Calculated properties

Calculations on the (11-20) facet of NaRuO2 (space group R-3m) (film 4.7 angstroms in thickness) with PBE (remark: doubtful) yield a net moment of 0.2 μB per atom.
With PBE, we obtain for a neutral La vacancy in hexagonal La2O3 (space group P-3m1) (under +2% of biaxial strain in the (0001) plane, 30-atom cell) a mean outward shift of the defect site's first shell of neighbours of 0.358 Å and a largest shift of a host atom of 0.938 Å.
With SCAN, we obtain for the (11-20) surface of Cd2SeTe (space group P3m1) (8.9 Å film) (remark: doubtful: it includes the strain energy of another functional's geometry) a surface energy of 0.2 J/m².
With PBE, we obtain for the (010) facet of Mg2CdZnO4 (space group Amm2) (film 16.0 angstroms in thickness) a computed smallest direct gap of 1.116 eV.
With PBE, we obtain for SrMg3 (space group P6_3/mmc) (remark: doubtful) a density of states within about 0.4 eV of the Fermi level of 0.676 states/eV per atom.
Calculations on a neutral C vacancy (next to 6 W) in TaW2C3 (space group P-6m2) (24-atom cell, from the pure elements) with PET-OMat-S (machine-learned potential) yield a defect formation energy of 2.7 eV.
Calculations on rock-salt cesium bromide (space group Fm-3m) with LDA yield an energy of formation of -2.2 eV per atom. Experimentally, CsBr (cubic, Pm-3m) has a formation enthalpy of -405.4 kJ/mol, or -2.101 eV/atom (298 K).
Calculations on LaYGa2O6 (space group I-42m) with PBEsol yield a computed band gap of 3.6 eV.
Calculations on the (110) facet of Tl2WCl6 (space group Fm-3m) (film 7.1 angstroms in thickness) with PBEsol yield a work function of 4.5 eV.
Calculations on a neutral vacancy on the N sublattice (V_N) (next to 1 Si) in ordered Sn1.5Si1.5N4 (space group P-6) (28-atom supercell) with HSE06 yield a computed gap between filled and empty levels of 0.000 eV.
Calculations on B substituting for C in C (space group Fd-3m) (1 in 32) with optB88-vdW (remark: doubtful) yield a net spin moment of the cell of 0.343 μB and a largest spin moment on one atom of 0.029 μB.
Calculations on the (10-10) facet of HfZr2CN2 (space group P-3m1) (film 8.4 angstroms in thickness) with PET-MAD-S 1.6 (machine-learned potential) yield a surface energy of 2.9 J/m².
Calculations on the (010) surface of Pt2SeTe3 (space group Cm) (6.0 Å film) with PBE yield a work function of 5.0 eV.
Calculations on ordered Mg0.5Zn0.5Se (space group P3m1) with MACE-MPA-0+D3(BJ) (machine-learned potential) yield a volume of 25 Å³ per atom.
Calculations on MgIn (space group R-3m) with PBE yield a density of states within about 0.4 eV of the Fermi level of 0.393 states/eV per atom.
Calculations on a neutral O vacancy (site 3 of 3) in Ga2O3 (space group P-1) (30-atom cell, Ga-rich) with PBE yield a defect formation energy of 1.1 eV.